Simulation summary

[r2SCAN+SOC] Au₄InPbSb₂ (gold indium lead antimonide) (space group Fmmm): near-Fermi-level density of states (DOS, window half-width ≈ 0.4 eV) = 0.410 states/eV per atom
[SOGGA] Fe₇InN₂ (iron indium nitride) (space group Fm3̄m): near-Fermi-level density of states (DOS, window half-width ≈ 0.4 eV) = 1.082 states/eV per atom, spin polarisation near the Fermi level = -50.83 %, maximum atom-resolved spin moment = 2.994 Bohr magnetons
[rev-vdW-DF2] La₅Ir₂Sb (lanthanum iridium antimonide) (space group Fmmm): near-Fermi-level density of states (DOS, window half-width ≈ 0.4 eV) = 0.903 states/eV per atom
[r2SCAN] Ca₂Au₄Ga₃Sn intermetallic (space group P4̄m2), neutral Sn-on-Ga antisite (4-fold site), calculated in a cell of 30 atoms: near-Fermi-level density of states (DOS, window half-width ≈ 0.4 eV) = 0.376 states/eV per atom
[PBEsol] D022 TaPd₃ (space group I4/mmm), Pb at the Ta position, substitution level 1/9: near-Fermi-level density of states (DOS, window half-width ≈ 0.4 eV) = 0.403 states/eV per atom
[PBEsol] Sc₄Ru₂NiGa intermetallic (space group R3̄m), neutral vacant Ga site, calculated in a cell of 32 atoms: near-Fermi-level density of states (DOS, window half-width ≈ 0.4 eV) = 0.543 states/eV per atom
[GAM] BaSrSi₃ (barium strontium silicide) (space group Amm2): near-Fermi-level density of states (DOS, window half-width ≈ 0.4 eV) = 0.509 states/eV per atom
[r2SCAN] Ba2TiFeO6 (space group Fm-3m): near-Fermi-level density of states (DOS, window half-width ≈ 0.4 eV) = 0.171 states/eV per atom, spin polarisation near the Fermi level = 85.67 %, maximum atom-resolved spin moment = 3.468 Bohr magnetons
[r2SCAN] FePdNi₂Pt intermetallic (space group P1): near-Fermi-level density of states (DOS, window half-width ≈ 0.4 eV) = 0.746 states/eV per atom, spin polarisation near the Fermi level = -58.90 %, maximum atom-resolved spin moment = 3.268 Bohr magnetons, FePdNi₃–FePdPt₃ mixing energy (P1̄ endmembers as reference) = -30.81 meV per atom
[AM05] kotulskite (PdTe) (space group P63/mmc), Ir substituting for Pd, 1 in 16: near-Fermi-level density of states (DOS, window half-width ≈ 0.4 eV) = 0.532 states/eV per atom
[rev-vdW-DF2] TaNb₂WS₈ (tantalum niobium tungsten sulfide) (space group Pmm2), Sb at the S position (next to 1 Nb and 2 Ta), substitution level 1/16: near-Fermi-level density of states (DOS, window half-width ≈ 0.4 eV) = 0.535 states/eV per atom
[HSE06+D3(BJ)] Ti₃NbS₈ (titanium niobium sulfide) (space group P3̄m1): near-Fermi-level density of states (DOS, window half-width ≈ 0.4 eV) = 0.229 states/eV per atom